Crystal; Symmetry; Case; Method; Remark; Result
SnSi3CGe3; Cm, no. 8; under biaxial strain of +0.5% in the (100) plane; DFT-PBEsol; -; "largest Sn–ligand distance in the first coordination shell 2.302 Å; out-of-plane strain normal to (100) -0.192 %"
NiRu2Zn; P4/mmm, no. 123; -; revPBE; -; "average DOS within approximately ±0.2 eV of the Fermi level 1.405 states/eV per atom; mean Fermi speed 2.871 10⁵ m/s"
LuYTa2O8; P2, no. 3; -; DFT-PBE; -; atomic volume 12.5 Å³/atom
ordered InAs0.5Sb0.5; P3m1, no. 156; -; SevenNet-l3i5 (machine-learned potential); without LO-TO splitting; highest phonon wavenumber at q = 0 (without LO–TO splitting) 197 1/cm
ordered Sn0.5Ge0.5S; -; 2D sheet, uniaxial strain of +1.5% in the sheet plane, transverse to the shortest primitive vector; rev-vdW-DF2; -; "unit-cell parameter a 3.838 Å; lattice constant b 4.377 Å; mean nearest-neighbour (NN) spacing 2.500 Å; vertical height h between the lowest and highest atoms 8.254 Å; minimum first-shell distance around Sn 2.622 Å; largest Sn–ligand distance in the first coordination shell 2.667 Å"
Ru2Si; Pnma, no. 62; -; SevenNet-l3i5 (machine-learned potential); -; ΔH_f -0.40 eV/atom
rock-salt ZrN; -; -; LAK; -; average DOS within approximately ±0.4 eV of the Fermi level 0.301 states/eV per atom
TiCoSi; P-62m, no. 189; +1.5% axial strain in the [0001] direction; PET-OMat-S (machine-learned potential); -; atomic volume 13.0 Å³/atom